DFT results

compound; system; functional; lattice thermal conductivity (a) [W/(m K)]; lattice thermal conductivity (b) [W/(m K)]; lattice thermal conductivity (c) [W/(m K)]; experiment
alpha-lithium iodate; at 300 K; DFT-r2SCAN; 2.2; 2.2; 2.5; thermal conductivity = 1.27 W/(m K) (α, single crystal, in the basal plane), thermal conductivity = 0.65 W/(m K) (along c, 300 K)